Simulation summary

Stillinger-Weber (force field) run on orthorhombic Zn₄SSeTe₂ [Amm2, No. 38] finished: G_VRH = 32.85 GPa, Hill-averaged Young's modulus = 86.96 GPa, Poisson's ratio (Voigt–Reuss–Hill average) = 0.323, aggregate compressional wave velocity VP = 4.906 km s⁻¹, transverse acoustic velocity vT in polycrystalline form = 2.506 km s⁻¹, elastic-constant Debye temperature TD = 286.2 K
rev-vdW-DF2 run on tetragonal HfIrAu₂ [P4/mmm, No. 123] finished: formation energy from the elements = -0.42 eV atom⁻¹
r2SCAN run on pyrochlore Lu₂V₂O₇ (remark: without LO-TO splitting) finished: maximum zone-center phonon frequency (no LO-TO splitting) = 730 1/cm
DD-RSH-CAM run on ZnIn2Cl4 [C2/m] finished: calculated band gap = 3.37 eV
vdW-DF3-opt1 run on Mo3W [Pm-3n] finished: electronic DOS in a window of about ±0.4 eV centered on the Fermi energy = 0.642 states/eV per atom
PBEsol run on monoclinic Zn₂Ge₂P₃Bi [C2, No. 5] finished: transverse acoustic velocity vT in polycrystalline form = 2.693 km s⁻¹, elastic-constant Debye temperature TD = 317.8 K
r2SCAN+D3(BJ) run on monoclinic Cu₂VTeS₃ [Cm, No. 8], +1.5% biaxial strain in the (001) plane, other dimensions held finished: min. optical phonon freq. at Γ (imag. as negative) = 78.11 1/cm
MACE-MPA-0 (machine-learned potential) run on tetragonal AgCuHgSnS₄ [I4̄, No. 82], +1.5% biaxial strain in the (100) plane finished: min. optical phonon freq. at Γ (imag. as negative) = 34.62 1/cm
PET-OMAD-S (machine-learned potential) run on hexagonal Mo₄SiC₂P [P6̄m2, No. 187] (remark: without LO-TO splitting) finished: maximum zone-center phonon frequency (no LO-TO splitting) = 603 1/cm
r2SCAN+D3(BJ)-ATM run on BaPdGe3 [I4mm], -2% uniaxial strain along [110] finished: electronic DOS in a window of about ±0.2 eV centered on the Fermi energy = 0.370 states/eV per atom, ΔE vs. the undeformed cell = 2.723 meV atom⁻¹, uniaxial tensile stress (negative in compression) = -1.980 GPa
PET-OMat-S+D3(BJ) (machine-learned potential) run on HfSe2 [R-3m], at 1 GPa finished: average volume per atom = 24.2 Å^3/atom
PBEsol run on tetragonal MoPt₂Ag [P4/mmm, No. 123] (remark: doubtful) finished: phonon contribution to the basal-plane electrical resistivity at 300 K = 12.03 micro-ohm cm, phonon resistivity ρph parallel to c at T = 300 K = 12.57 micro-ohm cm, electron-phonon coupling constant λ = 0.349, electron mean free path λ (300 K) = 9.780 nm
PBEsol run on rhombohedral CaNiCu₂ [R3m, No. 160] finished: ρ(300 K) = 6.2 micro-ohm cm
MACE-MPA-0 (machine-learned potential) run on hexagonal Sc₂GeC [P6₃/mmc, No. 194] finished: K0 = 96 GPa
CAM-B3LYP+SOC run on BaCa3O4 [P4/mmm] finished: elastic stiffness coefficient c33 = 171.6 GPa, elastic stiffness coefficient c44 = 58.16 GPa, Poisson's ratio (Voigt–Reuss–Hill average) = 0.245, aggregate compressional wave velocity VP = 6.489 km s⁻¹, transverse acoustic velocity vT in polycrystalline form = 3.769 km s⁻¹, elastic-constant Debye temperature TD = 493.0 K
r2SCAN+rVV10 run on tetragonal TaAsO₅ [P4/nmm, No. 129], -3.6% uniaxial strain along [110] finished: average volume per atom = 12.5 Å^3/atom